First-principles data

Task: estimate the DFT-r2SCAN result for Al2Ti5N3 (R-3m).
Answer: density ρ 4.51 g/cc, decomposition energy (negative if stable) 9 meV atom⁻¹, E_coh 5.92 eV per atom and density of states at the Fermi level 0.53 per eV per atom